Simulation summary

gaseous TaF5(NH3)⁻, doublet, anion of: amminepentafluorotantalum by ωB97X-D3(BJ) → Hirshfeld charge q(Ta) 0.51 e, least positive fluorine partial atomic charge (Hirshfeld) -0.38 e, highest Hirshfeld charge on any F atom -0.31 e, ammine ligand charge (Hirshfeld) 0.21 e, Hirshfeld spin density on Ta 0.79, minimum F atomic spin population (Hirshfeld) 0.00
gaseous TaCl5⁺, doublet, cation of: tantalum pentachloride by ωB97X-D3(BJ) → Hirshfeld charge q(Ta) 0.67 e, least positive chlorine partial atomic charge (Hirshfeld) 0.01 e, highest Hirshfeld charge on any Cl atom 0.12 e, Hirshfeld spin density on Ta 0.01, minimum Cl atomic spin population (Hirshfeld) 0.00, maximum Hirshfeld net spin (α − β) at any one chlorine centre 0.51